First-principles data

1. AgInTeSe (space group Cc), Sr on Ag's site: r2SCAN+rVV10 with HSE06 band edges donor level (0/+) above Ev 0.91 eV, donor level (0/+) below Ec 0.01 eV
2. 3R-tungsten disulfide (space group R3m), self-trapped electron polaron: r2SCAN+rVV10 (remark: no self-trapped carrier was found) polaron binding energy 0.00 eV
3. AuSBr (space group P21/c): r2SCAN+rVV10 theoretical bandgap energy 1.2 eV
4. tetragonal CaCl2 (calcium chloride) (space group P42/mnm), (1 0 0) surface, Cl termination above Ca, from the bulk band edges: HSE electron affinity 1.9 eV